Computed values

CH3 adsorbed on Co/Si-terminated CoSi2(110) by r²SCAN+rVV10//rev-vdW-DF2 (remark: the same calculation in rev-vdW-DF2 missed its lab check) -> E_ads (negative if bound) -2.22 eV, ΔE_form (ref. CH₄(g) and H₂(g)) 0.12 eV
CH₂CHI on Ir(111) by rev-vdW-DF2 (remark: this method missed its lab check; some starts fell apart, so it may be short-lived) -> E_ads (negative if bound) -1.89 eV, E_form (ref. CH₄(g), HI(g), H₂(g)) 0.98 eV